Calculated properties

When Cu3NbMoO7 (R3m) (no spin) is calculated with PBE, the E_form is -1.50 eV per atom.
When VTcO₄ (I4₁md) is calculated with r²SCAN+U, the E_form is -2.12 eV per atom.
When BaH2 (P4/nmm) is calculated with r2SCAN, the E_form is -0.61 eV per atom. As measured, BaH2 (Pnma) has a formation enthalpy of -40.9 kcal/mol (298 K).
We ran r2SCAN on ErRh2Zn (Fm-3m) and found that its E_form is -0.74 eV per atom.
When Pb₂SbF₇ (Cmcm) is calculated with PBE, the E_form is -2.33 eV per atom.
When AgSbBr₆ (R3̄) is calculated with HSEsol, the E_form is -0.42 eV per atom.
When EuIrBi (Pnma) is calculated with PBE, the E_form is -0.46 eV per atom.
When Li2FeSi (F-43m) is calculated with r2SCAN, the E_form is -0.10 eV per atom.
When La₂NCl₃ (P4₂/mcm) is calculated with r²SCAN+rVV10, the E_form is -2.52 eV per atom.
We ran r2SCAN on FeTc₂O₄ (Imm2) and found that its E_form is -1.27 eV per atom.
We ran r2SCAN on PbBiAs₂ (R3m) and found that its E_form is 0.02 eV per atom.
When Cs2LiYF6 (Fm-3m) is calculated with r²SCAN+rVV10, the E_form is -3.65 eV per atom.
We ran PBE on Rb₂PtAs₂ (Cmmm) and found that its E_form is -0.43 eV per atom.
When Hf₃Zr₂SnSb₃ (Cmcm) is calculated with r2SCAN, the E_form is -0.61 eV per atom.
When LiNi₂N (P4/mbm) is calculated with r2SCAN, the E_form is -0.17 eV per atom.
We ran r²SCAN+rVV10 on AuScP₂Se₆ (P3̄1c) and found that its E_form is -0.53 eV per atom.